DFT results

optB88-vdW//r2SCAN+rVV10 predicts that the reaction HfI4 → HfI3* + I* at a full inhibitor layer of ethanol (bound by EtOH → C2H5O* + ½ H2; 5.7 per nm²) on pristine Ru(0001) (A = 1.57 nm² per cell) (remark: not checked against measurements; a product has no bond to the surface, and might desorb; includes a rearrangement of the surface; other bonds change too; the inhibitors move aside, over an unknown barrier) has a final-state energy with products adsorbed, relative to reactants at infinite separation of -3.60 eV.
r2SCAN with semicore states predicts that an O atom (bonded to 2 In and 1 Ga at 1.80 to 2.29 Å) in amorphous InGaZnO4 of low density (4.75 g/cm³) (defect-free, quenched sample 6) (remark: such values missed their lab check; a learned potential made the glass) has a ¹⁷O NMR quadrupolar coupling parameter C_Q of -5.03 MHz.